First-principles data

Within r2SCAN ΔSCF on r2SCAN+rVV10 geometries, a surface Zn atom (bonded to 4 O, and to O of the adsorbate; 1.4 Å below the adsorbate-free surface's top heavy atom) beside reacted acetic acid (split into C2H3O2 (on Zn) and H (on O)) on hydroxylated wurtzite ZnO(10-10), with 3.0 terminal OH, 3.0 bridging OH and 3.0 H2O per nm² (coverage 0.75 per nm²) (remark: other products may be lower) is found to have a core-level Zn 2p3/2 binding-energy shift (relative to the substrate's own line) of 0.43 eV, an initial-state part of the Zn 2p3/2 shift (relative to the substrate's own line) of -0.03 eV and a final-state (screening) part of the Zn 2p3/2 shift (relative to the substrate's own line) of 0.46 eV.
The reaction 1/2 Cl2(g) → Cl(surface) on (2×1) O/W(110) surface (1/2 ML O in 3-fold hollows) with an additional 7.1 adsorbed Cl per nm² (1.13 nm² slab cell) was studied in rev-vdW-DF2//r2SCAN+rVV10 (remark: r2SCAN+rVV10 missed its lab check; a rebuilt layer, which a real surface needn't reach), where its mean reaction energy (from zero up to this coverage) equals -1.94 eV and its mean reaction energy (from 3.5 per nm² up to this coverage) equals -1.51 eV.
decomposition of SiH2Cl2* to SiH2Cl* + Cl* on Co/Si-terminated CoSi(100) preloaded with 1.9 (EtCp)/nm² (slab cell with a surface area of 1.56 nm²) was studied in rev-vdW-DF2 (remark: not checked against measurements; it may split as it lands), where its reaction energy (each species adsorbed separately) equals -0.09 eV.
Within ωB97M-V//ωB97X-D3(BJ), the vapor-phase conversion of TaH2I3 and AlH3 into TaH3I2 and AlH2I by exchange of ligands (remark: not checked against measurements; the saddle lies below the separated products) is found to have an activation enthalpy at 298 K (from separated reactants, singlet path) of -112.6 kJ/mol.